Calculations on Cs$_2$MnI$_5$Br (space group I4mm) with hybrid DFT (HSE06) yield a highest spin magnetic moment among all atomic sites of 3.934 Bohr magnetons.

With hybrid DFT (HSE06), we obtain for PtMnSe$_4$ (space group P2/m) (remark: not the ground state) a highest spin magnetic moment among all atomic sites of 3.821 Bohr magnetons.